Relaxed structures from a DFT study of Ba on Hf's site next to Ta on Hf's site in HfO2 (P21/c)

They can include metastable forms, forms that only their symmetry keeps from distorting, and reference structures, such as a clean host or a free molecule. Many lattices were held, and may come from another functional. Learned potentials proposed many of the starting structures, and made any amorphous part.

A supercell with the defect (1 Ba, 46 Hf, 96 O and 1 Ta atoms, charge -1), relaxed in r2SCAN:
144
Lattice="-4.2489 10.3633 -5.2169 4.2489 10.3633 5.2169 11.0918 -5.1816 -5.2374" pbc="T T T"
Ba 7.854 5.226 -9.058
O 6.056 6.614 -7.805
O 6.708 9.056 -7.744
O 6.444 3.655 -7.647
O 8.48 0.896 -7.055
O 3.321 6.013 -7.015
O 8.469 11.237 -7.024
Hf 5.098 10.122 -6.769
Hf 5.076 4.967 -6.747
O 8.672 6.02 -6.741
Hf 7.261 2.336 -6.314
Hf 7.292 7.537 -6.304
Hf 2.207 7.553 -6.322
O 9.038 3.477 -6.057
O 9.028 8.629 -6.057
O 8.975 -1.659 -6.028
O 3.898 3.456 -6.016
O 3.923 8.62 -6.042
O -1.27 8.694 -5.966
O 10.721 -3.793 -5.539
O 10.848 1.295 -5.351
O 0.644 6.41 -5.35
O 5.725 1.249 -5.339
O 5.726 6.412 -5.285
O 10.895 6.405 -5.342
O 10.839 11.531 -5.344
O 0.605 11.61 -5.312
O 5.699 11.589 -5.341
O 6.235 3.918 -5.095
O 1.11 9.083 -5.103
O 6.237 9.08 -5.139
O 8.042 1.719 -4.415
O 2.924 6.926 -4.405
O 8.006 6.953 -4.36
O 2.913 12.088 -4.412
O 7.999 12.061 -4.435
Hf 9.804 -2.402 -4.151
Hf -0.414 7.89 -4.177
Hf 9.684 13.13 -4.166
Hf -0.436 13.21 -4.156
Hf 4.661 2.813 -4.133
Hf 9.758 2.792 -4.129
Hf 4.657 7.982 -4.138
Hf 9.751 7.988 -4.143
Hf 4.641 13.151 -4.147
Hf 6.879 0.201 -3.691
Hf 11.999 0.228 -3.719
Hf 1.785 5.384 -3.698
Hf 6.864 5.395 -3.697
Hf 11.978 5.42 -3.701
Hf 1.743 10.559 -3.664
Hf 6.851 10.554 -3.711
Hf 11.968 10.559 -3.727
Hf 6.864 15.759 -3.721
O 3.516 4.353 -3.455
O 8.597 -0.885 -3.427
O 8.588 4.323 -3.447
O 3.512 9.521 -3.444
O 8.588 9.493 -3.437
O 3.487 14.677 -3.438
O 8.567 14.69 -3.447
O -1.185 9.419 -3.196
O 10.393 11.609 -2.76
O 5.3 1.328 -2.717
O 10.396 1.33 -2.743
O 0.215 6.532 -2.719
O 5.304 6.533 -2.71
O 10.383 6.513 -2.747
O 0.175 11.695 -2.674
O 5.315 11.695 -2.74
O 5.292 16.884 -2.739
O 5.793 -1.336 -2.494
O 5.806 3.842 -2.507
O 10.877 3.842 -2.531
O 0.68 3.879 -2.511
O 5.807 9.026 -2.518
O 10.902 9.011 -2.516
O 0.7 14.221 -2.494
O 5.791 14.197 -2.513
O 0.94 9.096 -2.33
O 7.615 0.847 -1.805
O 2.48 0.857 -1.764
O 2.523 6.047 -1.803
O 7.596 6.024 -1.782
O 12.69 6.074 -1.844
O 7.614 11.221 -1.815
O 2.555 11.28 -1.816
O 2.525 16.408 -1.803
Hf 4.21 -0.214 -1.512
Hf -0.903 4.983 -1.514
Hf 4.265 4.987 -1.532
Hf 9.325 4.964 -1.536
Hf 9.333 10.141 -1.543
Hf 4.239 10.159 -1.54
Hf -0.902 15.317 -1.53
Hf 4.236 15.314 -1.546
Ta -0.863 10.113 -1.426
Hf 1.339 2.433 -1.103
Hf 6.436 2.361 -1.09
Hf 11.506 2.371 -1.115
Hf 1.379 7.554 -1.075
Hf 6.442 7.563 -1.09
Hf 11.551 7.571 -1.089
Hf 1.339 12.744 -1.092
Hf 6.449 12.738 -1.095
Hf 1.285 17.907 -1.119
O 3.131 3.469 -0.913
O 8.163 3.427 -0.844
O 13.088 3.542 -0.823
O 3.115 8.632 -0.799
O 8.166 8.628 -0.823
O 3.056 13.833 -0.814
O 0.008 19.228 -0.15
O 9.978 6.44 -0.13
O 4.875 6.452 -0.098
O 4.884 11.626 -0.138
O 10.43 3.922 0.099
O 0.227 3.989 0.087
O 5.408 3.951 0.093
O 0.199 9.13 0.119
O 5.402 9.123 0.087
O 10.463 9.113 0.107
O 0.254 14.241 0.119
O 5.375 14.283 0.106
O 2.05 2.096 0.783
O 7.184 6.915 0.809
O 12.29 6.913 0.8
O 2.065 6.959 0.834
O 2.082 12.089 0.804
O 7.193 12.091 0.815
O 2.036 17.306 0.813
Hf 3.82 8.004 1.081
Hf 8.903 7.99 1.081
Hf 3.799 13.176 1.079
Hf 6.016 5.401 1.525
Hf 6.007 10.585 1.513
O 2.692 4.442 1.753
O 2.597 9.5 1.784
O 7.734 9.492 1.817
O 2.62 14.687 1.798
O 4.454 11.701 2.432
O 4.449 6.532 2.503
O 4.947 9.045 2.654
Hf 3.315 10.151 3.656
